First-principles data

Q: What does r2SCAN+rVV10 give for the band of the bend of CH bonded to two C and Hf (mixed with the C-C stretch of CH bonded to two C and Hf; the 4th highest in wavenumber of 6 such; 2 modes per cell) at the reacting site after the step O-Hf(C5H5)(NMe2)2* → O-HfH(C5H5)(NMe2)* + MeN=CH2 (earlier: HfCp(NMe2)3 binds at O-H and loses NMe2 as HNMe2) on α-cristobalite SiO2(101) surface with 4.9 single silanol groups per nm² (1.6 nm² cell) (remark: the product may have lower forms)?
A: The contribution of the assigned motion to the band is 60 %.

Task: estimate the r2SCAN+rVV10 result for the band of the symmetric stretch of H bonded to B and Si (mixed with the antisymmetric stretch of H bonded to B and Si; one mode per cell) at the reacting site after the step B2H6(g) → BH3* + BH3(g) (at the two atoms of one dimer (bare Si and bare Ge)) on Si (001) (2×1 phase, H-capped elsewhere) (2.4 nm² cell) (remark: the product may have lower forms).
Answer: contribution of the assigned motion to the band 62 %